DFT results

BaSrAg2Zn2 (11-20) in P-3m1, 9.2 Å film; PBEsol (remark: doubtful); D(E) averaged from about 0.2 eV below to about 0.2 eV above EF 0.609 states/eV per atom
AgAsO3 (110) in C2/m, 4.1 Å film; TASK; valence band maximum below the vacuum level 6.19 eV
AuCu3 in P63/mmc, neutral Cu_Au, 24-atom cell; r2SCAN (remark: doubtful); D(E) averaged from about 0.4 eV below to about 0.4 eV above EF 0.318 states/eV per atom
Sc4TiIn5 (110) in P4/mmm, 6.6 Å film; HSE06; D(E) averaged from about 0.2 eV below to about 0.2 eV above EF 0.578 states/eV per atom; spin polarization ratio near the Fermi energy -12.37 %; maximum atom-resolved spin moment 1.519 Bohr magnetons